DFT results

Calculations on Sn4OS3 (Pmn21) with r²SCAN+rVV10 yield a mean electron mass of 0.55 m_e.

With r²SCAN+rVV10, we obtain for monoclinic HgTl₂Rb₂Br₆ (C2/m, no. 12) a mean electron mass of 1.40 m_e.

Calculations on orthorhombic C₈H₂₄Cl₄N₂Pb (Cmc2₁, no. 36) with r²SCAN+rVV10 yield a mean electron mass of 0.73 m_e.

Calculations on monoclinic C₈H₂₀N₂O₉ (C2/c, no. 15) with r²SCAN+rVV10 yield a mean electron mass of 15.00 m_e.